Crystal	Symmetry	System	Functional	Remark	Result
beta-Ga2O3	C2/m	Li on Ga's site next to interstitial H, charge -1, on the Ga site with 4 O at 1.84 to 1.87 Å, atom: Li with 4 O at 1.82 to 2.05 Å, part of the defect	r2SCAN	-	Li Bader charge q (ground state) 0.84 e
amorphous In-Ga-O with In:Ga = 1:1	-	In atom (bonded to 5 O; to 6 O without the defect; 1.96 Å from the defect) at an O vacancy (charge +2; the missing O was bonded to 3 In and 1 Ga; nearest metals In at 2.0 Å, In at 2.1 Å, Ga at 2.3 Å, In at 2.5 Å and Ga at 3.3 Å)	r2SCAN	not checked against measurements; a learned potential made the glass; without the cell's charged background, about 0.2 eV higher per unit of positive charge; with the core hole its sign may differ	initial-state In 1s binding energy relative to the average for indium in the defect-free film 0.31 eV; defect-induced initial-state shift in the In 1s binding energy of the same atom 0.37 eV
surface reaction HI(a) → H(a) + I(a) over Si-terminated NiSi$_{2}$(111) precovered by I at 6.9 per nm²	-	in-plane cell area 1.15 nm²	harmonic transition-state theory on r2SCAN+rVV10//rev-vdW-DF2	the same calculation in rev-vdW-DF2 missed its lab check on clean surfaces' barriers	log₁₀(k_−1/s⁻¹), reverse step, per site with θ = 1 for each reacting adsorbate, T = 300 °C 0.0
GaAs	-	$\mathrm{N_{As}}$-$\mathrm{Sn_{Ga}}$ associate, charge-state-specific ground-state geometry	r2SCAN	the pair may not be bound	P$_{min}$ (q = +1, E$_{F}$ at VBM), lowest principal value of the elastic dipole tensor P$_{ij}$ (P > 0 for expansion) -7.6 eV; second-largest principal value of the elastic dipole tensor P$_{ij}$ at q = +1 with the Fermi level at the valence band edge (positive sign for expansion) -7.6 eV; maximum principal elastic dipole, charge +1, E$_{F}$ − E$_{VBM}$ = 0 (positive for expansion) -6.7 eV